[rev-vdW-DF2] adlayer of RuCp on Ru(10-11), 1.59 nm² cell: eΦ at an adsorbate coverage of 0.6 per nm² = 4.67 eV, average net Bader charge on each adsorbate at 0.6 nm^-2 = 0.12 e, eΦ at an adsorbate coverage of 1.3 per nm² = 4.38 eV, average net Bader charge on each adsorbate at 1.3 nm^-2 = 0.08 e, eΦ at an adsorbate coverage of 1.9 per nm² = 4.22 eV, average net Bader charge on each adsorbate at 1.9 nm^-2 = 0.04 e
[r2SCAN-D4//ωB97X-D3(BJ)] gas-phase dissociative ionization e⁻ + Ga(O)Me → GaMe + O⁺ + 2 e⁻ (remark: not checked against measurements): reaction threshold energy from thermochemistry at 0 K = 18.28 eV
[DFT-r2SCAN] Al adatom on Al-terminated L12 Al3Lu(110), ideal cut, lowest-energy termination (remark: not checked against measurements; this ideal face wouldn't be stable in equilibrium): Vineyard frequency prefactor, hop along [001] = 28 THz, absolute value of the imaginary vibrational frequency at the transition state, along [001] = 2.7 THz
[rev-vdW-DF2//r2SCAN+rVV10] Si0.5Ge0.5(100)-(2×1), with one H on each dimer atom, etch step H2O2(g) → H2O (near the surface, with no covalent bond to it) + O (on its neighbour Ge and the site's own Si), with the surface's Ge-Si parted (the first reaction of H2O2 near the Si-Ge dimer bond of (*Ge)2(*GeH)SiH), at a site where one Si atom starts bonded to H at 1.49, Ge at 2.38, Ge at 2.39, Ge at 2.44 Å, 1.22 nm² cell (remark: not checked against measurements; one random arrangement of the alloy): reactant adsorption energy before reaction (negative means binding) = -0.22 eV, reaction energy from the separated reactants to the product = -3.95 eV
[RPBE//rev-vdW-DF2] Al(CH3)(a) → Al(a) + CH3(a) on the (110) face of RhAl exposing both Al and Rh (remark: this method puts whole depositions too far uphill): surface reaction energy ΔE, each adsorbate in its own cell = 1.29 eV
[LDA on r2SCAN geometries] cubic ZnSe (zinc(II) selenide) (space group F-43m), γ-line for a rigid shift of 1/2[1-10] on the (110) plane (remark: not checked against measurements): unstable stacking-fault energy, relaxed only along the normal = 1032 mJ/m²
[DFT-r2SCAN] α-Al2O3 (space group R-3c), H on O's site, charge +1: distance between H and its 2 nearest Al neighbours = 1.90 angstrom, stretching force constant between hydrogen and each of its 2 nearest aluminum atoms = -0.1 eV/Å², d(H–Al) for the 3rd–4th nearest Al atoms = 2.16 angstrom, k_stretch(H–Al) for the 3rd–4th nearest Al = -1.4 eV/Å²
[r2SCAN+rVV10] hydroxylated rutile SnO2(110), with 4.7 terminal OH and 4.7 bridging OH per nm², after replacing 9.3 OH per nm² by F, 1.29 nm² cell (remark: sensitive to the slab's thickness): HOMO level of the slab's upper half relative to vacuum = -9.96 eV, LUMO energy of the top half of the slab with respect to the vacuum level = -7.75 eV